crystal; space group; system; functional; remark; result
CuPt-ordered GaAlAs2; R3m; +1.5% axial strain in the [0001] direction; r²SCAN; -; atomic volume 23.0 Å3/atom
HfSiC2; P63mc; -; r²SCAN; -; calculated energy band gap 1.33 eV
LiPt; Pm-3m; -; MACE-MPA-0 (machine-learned potential); -; "polycrystalline shear modulus in the Voigt-Reuss-Hill approximation 48.59 GPa; VRH Young's modulus 126.3 GPa; c11 143.4 GPa; c12 86.07 GPa; c44 69.16 GPa; VRH Poisson's ratio 0.300"
theta-Al2O3; C2/m; shear strain of +1.12% between the [001] and [010] directions; MACE-MPA-0 (machine-learned potential); -; min. optical phonon freq. at Γ (imag. as negative) 185.6 cm^-1
ZrTaVSi6; P2; +0.75% uniaxial strain along [010]; PBE; -; "mean density of states in a window of roughly ±0.2 eV centred on EF 0.285 states/eV per atom; strain-induced change in total energy 0.959 meV atom⁻¹; tension-positive uniaxial stress 2.886 GPa"
löllingite-type RuAs2; -; under biaxial strain of +3% in the (001) plane; r²SCAN; -; CBM effective mass 0.67 m_e
Fe2CoNi; P4/mmm; -1.5% axial strain in the [100] direction; rev-vdW-DF2; doubtful: it includes the strain energy of another functional's geometry; strain-induced change in total energy 1.465 meV atom⁻¹
MgZn5O6; Cm; under biaxial strain of +1.6% in the (001) plane; MACE-MPA-0 (machine-learned potential); -; "strain-induced change in total energy 4.002 meV atom⁻¹; direction-averaged in-plane stress σip (positive for tension) 3.161 GPa"